K3YH6 (P21/c) by an estimate of Ce³⁺'s light (r2SCAN+U ΔSCF and a learned potential's force constants) => estimated Stokes shift for trivalent cerium 0.27 eV, estimated PL linewidth of each Ce(III) doublet component at T = 300 K 316 meV